Q: What does rVV10 give for the (100) facet of Sr2GeAsSb (P-1) (d_slab = 13.5 Å)?
A: The electron affinity is 3.22 eV.

Q: What does HSE06 hybrid DFT give for a V_Re (q = 0) center (6-fold site) in Re3P4 (P-1) (calculated in a cell of 35 atoms)?
A: The density of states within about 0.4 eV of the Fermi level is 0.251 states/eV per atom.

Task: estimate the r²SCAN+D3(BJ) result for a two-dimensional (2D) nanosheet of ordered MoS1.5Te0.5 (C2/m) (2 ML).
Answer: cleavage energy 0.46 J/m2

Task: estimate the DFT (PBEsol) result for a Ta_Sc center (next to 2 C and 1 N) in Sc4CNSe2 (P2/m) (1-in-16 replacement).
Answer: density of states within about 0.4 eV of the Fermi level 0.304 states/eV per atom

Q: What does DFT (PBEsol) give for Hf5Ru4Ni (P4/mmm)?
A: The elastic constant C33 is 283.4 GPa, the elastic constant C44 is 78.26 GPa, the Poisson's ratio (Hill average) is 0.315, the longitudinal speed of sound in a polycrystal is 4.761 km/s, the transverse speed of sound in a polycrystal is 2.475 km/s and the elastic Debye temperature is 325.0 K.

Task: estimate the MS0 result for AuAg4Al (Cmmm).
Answer: calculated band gap 0.00 eV

Q: What does rVV10 give for β-InSe?
A: The calculated gap between filled and empty levels is 0.000 eV.

Q: What does HSE06 hybrid DFT give for Fe substituting for Co in Co2CuSi2 (P4/mbm) (1 in 12)?
A: The substitution energy is 1.11 eV.

Q: What does PBEsol+DMFT give for Sc3CoIn2 (P4/mmm)?
A: The largest lasting moment of a d shell in the paramagnet is 0.437 μB, the largest instantaneous moment of a d shell is 1.483 μB and the mass enhancement of the quasiparticles is 1.272.

Task: estimate the r2SCAN meta-GGA result for a Hg_In center in Mg2InBi (Pmmn) (1-in-8 replacement) (remark: doubtful: the k-mesh, or the interpolation on it, may be too coarse).
Answer: change in volume per atom -0.492 %

Q: What does r2SCAN meta-GGA give for the (10-10) facet of La3Pt2CuIn3 (P-62m) (d_slab = 13.3 Å)?
A: The work function is 2.74 eV.

Q: What does r²SCAN+SOC give for a Zn_Ge (q = 0) center in CaZnGe (P63/mmc) (calculated in a cell of 24 atoms)?
A: The density of states within about 0.4 eV of the Fermi level is 0.248 states/eV per atom.